Compound & Space group & Functional & Remark & Lattice thermal conductivity κ$_{a}$ at room temperature (Boltzmann transport, HSE06 hybrid functional) [W/(m·K)] & κ$_{ph}$,b (300 K, HSE06 BTE) [W/(m·K)] & BTE-predicted c-direction phonon thermal conductivity κ$_{ph}$ at room temperature in HSE06 [W/(m·K)] & Isotopically pure mean κ$_{L}$ at room temperature (HSE06, BTE) [W/(m·K)] & HSE06 BTE lattice thermal conductivity κ$_{L}$ in the best-conducting direction at room temperature [W/(m·K)] \\
\hline
MgMn$_{3}$NiO$_{8}$ & No. 166 & HSE06 & without scattering by spins & 20.78 & 20.78 & 9.01 & 17.08 & 20.78 \\